DFT results

At the PBEsol level, Cu3AgSi2Se6 (P1, #1) shows an enthalpy of formation of -0.2 eV per atom.
According to vdW-DF2, intermetallic TaW2Mo4 (I4mm, #107) (remark: doubtful: it includes the strain energy of another functional's geometry) has an enthalpy of formation of 0.0 eV per atom.
At the PBEsol level, intermetallic MnCo3Ni6 (P21/m, #11) shows an enthalpy of formation of 0.0 eV per atom.
At the PBEsol level, B5As3Sb2 (C2, #5) shows an enthalpy of formation of 0.2 eV per atom.